crystal  space group  theory  remark  result
monoclinic Ga2V4O9  C2/c  r²SCAN+U  -  maximum local magnetic moment 1.51 Bohr magnetons; net magnetization 0.00 T; energetic preference for ferromagnetism over the lowest-lying alternative ordering -12 meV per magnetic atom
Al4Mo6O15  P1  r²SCAN+U  -  maximum local magnetic moment 1.56 Bohr magnetons; net magnetization 0.00 T; energetic preference for ferromagnetism over the lowest-lying alternative ordering -323 meV per magnetic atom
ZnNiSb2O5  P1  r²SCAN+U+rVV10  -  maximum local magnetic moment 1.65 Bohr magnetons; net magnetization 0.00 T; energetic preference for ferromagnetism over the lowest-lying alternative ordering -67 meV per magnetic atom
TaGa2Ge2  I4/mmm  r²SCAN  -  maximum local magnetic moment 0.30 Bohr magnetons; net magnetization 0.00 T; absolute spin polarisation at the Fermi level 0.00 %; energetic preference for ferromagnetism over the lowest-lying alternative ordering -12 meV per magnetic atom
orthorhombic MnFe6Ga6  Immm  r²SCAN  -  maximum local magnetic moment 3.86 Bohr magnetons; net magnetization 1.11 T; absolute spin polarisation at the Fermi level 37 %; energetic preference for ferromagnetism over the lowest-lying alternative ordering 54 meV per magnetic atom
monoclinic CuTiS2  P21/m  r²SCAN+rVV10  -  maximum local magnetic moment 0.61 Bohr magnetons; net magnetization 0.00 T; absolute spin polarisation at the Fermi level 0.00 %; energetic preference for ferromagnetism over the lowest-lying alternative ordering -11 meV per magnetic atom
tetragonal FeCo4Al3  P4/mmm  r²SCAN  the magnetic order is undecided  maximum local magnetic moment 3.03 Bohr magnetons; net magnetization 0.70 T; absolute spin polarisation at the Fermi level 45 %; energetic preference for ferromagnetism over the lowest-lying alternative ordering 0.0 meV per magnetic atom
Mg4NiMn3O8  C222  r²SCAN+U  -  maximum local magnetic moment 4.24 Bohr magnetons; energetic preference for ferromagnetism over the lowest-lying alternative ordering -30 meV per magnetic atom
NbW3O8  Fmmm  r²SCAN+U  -  maximum local magnetic moment 1.32 Bohr magnetons; net magnetization 0.00 T; energetic preference for ferromagnetism over the lowest-lying alternative ordering -18 meV per magnetic atom
monoclinic Fe2O2(OH)2·H2O  P21  r²SCAN+U+rVV10  -  maximum local magnetic moment 3.93 Bohr magnetons; net magnetization 0.00 T; energetic preference for ferromagnetism over the lowest-lying alternative ordering -155 meV per magnetic atom
tetragonal MnCoNi2Al2  P4/mmm  r²SCAN  -  maximum local magnetic moment 3.73 Bohr magnetons; net magnetization 0.92 T; absolute spin polarisation at the Fermi level 10 %; energetic preference for ferromagnetism over the lowest-lying alternative ordering 16 meV per magnetic atom
orthorhombic YFeGe  Cmcm  r²SCAN  -  maximum local magnetic moment 2.69 Bohr magnetons; net magnetization 0.00 T; absolute spin polarisation at the Fermi level 0.00 %; energetic preference for ferromagnetism over the lowest-lying alternative ordering -41.8 meV per magnetic atom